Simulation summary

ScVSi2 [Pmc21], +1.5% uniaxial strain along [001] / DFT-r2SCAN / density of electronic states g(E) within roughly 0.2 eV on either side of the Fermi level 0.323 states/eV per atom
ScTiO3 [Pm-3m], at 4 GPa / DFT (LDA) / density of electronic states g(E) within roughly 0.2 eV on either side of the Fermi level 0.468 states/eV per atom